Simulation summary

formula	case	theory	remark	energy of molecular adsorption, with negative values meaning bound [eV]
methylated amorphous SiO2 with 2.8 × 10¹⁴ Si-CH3/cm² and 1.4 × 10¹⁴ OH/cm² (SiOCH model)	(1,3-cyclohexadiene)(p-cymene)ruthenium adsorbed on a full inhibitor layer of (dimethylamino)trimethylsilane (bound by SiMe3(NMe2) + H* → SiC3H9* + C2H7N; 0.7 per nm²), 1.45 nm² surface unit cell	optB88-vdW//r2SCAN+rVV10	not checked against measurements; one patch of a glass that a learned potential made; the slab may have a lower form	-1.12